Simulation summary

compound, symmetry, theory, remark, energy of mixing from Li and Ag in the P63/mmc structure [meV/atom]
AgLi, "I4₁/amd, No. 141", DFT (PBE), doubtful: the cell and its end members may not have kept one structure, -225.8